DFT results

HSE06 hybrid DFT predicts that the (100) surface of ZnVO3 (space group Pnma) (7.7 Å film) has a net moment of 0.20 μB per atom.

HSE06 hybrid DFT predicts that a (001) slab of cubic CaMnF$_6$ (space group Fm$\bar{3}$m) (t$_{film}$ = 8.1 Å) has a net moment of 0.38 μB per atom.

PBEsol+SOC predicts that a (110) slab of cubic TaCo$_2$In (space group Fm$\bar{3}$m) (t$_{film}$ = 4.3 Å) has a net moment of 0.03 μB per atom.

DFT (PBEsol) predicts that a slab cut parallel to the (110) plane of IrCo$_2$Al (slab thickness of about 7 Å) has a net moment of 0.21 μB per atom.